DFT results

P (P-3m1), sheet, 1 layer by rev-vdW-DF2 => cleavage energy 0.31 J/m^2
MoReSe₄ (Pmmn), isolated sheet, 1-layer-thick film by rVV10 => cleavage energy 0.48 J/m^2
Mg₂BrI₃ (Pm), isolated sheet, number of layers: 3 by r²SCAN+D3(BJ) => cleavage energy 0.19 J/m^2
HfP₂O₆F₂ (P3̄m1), isolated sheet, number of layers: 3 by r²SCAN+D3(BJ)-ATM => cleavage energy 0.24 J/m^2
WMo2ReSe8 (Pm), sheet, 1 layer by rVV10 => cleavage energy 0.49 J/m^2
ThNAt (P4/nmm), isolated sheet, number of layers: 2 by rVV10 => cleavage energy 0.37 J/m^2
SiP (R-3m), sheet, 3 layers by rVV10 => cleavage energy 0.39 J/m^2
InAlS₃ (Cmc2₁), isolated sheet, number of layers: 3 by rVV10 => cleavage energy 0.35 J/m^2
W₂SeTe₃ (Cm), isolated sheet, number of layers: 3 by r²SCAN+rVV10 => cleavage energy 0.39 J/m^2
Ga₃TeSeS (Cm), isolated sheet, number of layers: 2 by LDA => cleavage energy 0.15 J/m^2
Ga₂TeS (C2/m), isolated sheet, number of layers: 2 by PET-OMAD-S+D3(BJ) (machine-learned potential) => cleavage energy 0.44 J/m^2
NiTa₂F₁₂ (P1̄), isolated sheet, number of layers: 2 by rVV10 => cleavage energy 0.27 J/m^2
InSbSTe2 (Pm), sheet, 1 layer by HSE06+D3 => cleavage energy 0.21 J/m^2
MgGe₂I₆ (C2/m), isolated sheet, number of layers: 2 by r²SCAN+rVV10 => cleavage energy 0.21 J/m^2
TiS2I2 (C2/m), sheet, 2 layers by PET-OMat-S+D3(BJ) (machine-learned potential) => cleavage energy 0.27 J/m^2
PtTeCl₂ (P1̄), isolated sheet, number of layers: 2 by rVV10 => cleavage energy 0.43 J/m^2